Simulation summary

compound, symmetry, case, theory, result
1T-HfS2, P-3m1, "sheet, 1 layer", HSE06@PBE, ionization energy 6.90 eV
W3MoSSe7, P3m1, "neutral Se_W defect (site 2 of 3), 36-atom cell", PBE+D3(BJ), mean outward shift of the defect site's first shell of neighbours 0.127 Å; largest shift of a host atom 0.204 Å
La2H5, I4_1/amd, "neutral V_La defect, 28-atom cell, La-rich", MACE-MPA-0 (machine-learned potential), formation energy 2.86 eV
HfPtSi2, Pmn2_1, -, PET-OMat-S (machine-learned potential), lowest optical phonon at the zone centre (negative if imaginary) 73.10 cm⁻¹